| formula | case | theory | remark | log10 of the prefactor of the reaction from the adsorbed state in s⁻¹ (250 °C) | log10 of the rate constant of the reaction from the adsorbed state in s⁻¹ (250 °C) |
|---|---|---|---|---|---|
| amorphous SiO2 surface with an OH density of 4.1 nm⁻² | reaction [C4H12NSi]* + Ru(PhEt)(Et-chd) → [C4H12NSi]Ru(PhEt)* + Et-chd (Ru(PhEt)(Et-chd) = (1-ethyl-1,4-cyclohexadiene)(ethylbenzene)ruthenium) at a full inhibitor layer of bis(dimethylamino)dimethylsilane (bound by SiMe2(NMe2)2 + H* → SiC4H12N* + C2H7N; 2.1 per nm²), less one molecule per cell,, supercell area 1.45 nm², p_gas = 10 Pa | transition-state theory on r²SCAN+rVV10 | not checked against measurements; a spectator ligand has slipped on or left its metal; from a constrained structure, not a true saddle; one patch of a glass that a learned potential made; the reference layer relaxed to a lower form; the slab has a lower form; the true top may be higher; with estimated vibrations | 13.0 | -22.4 |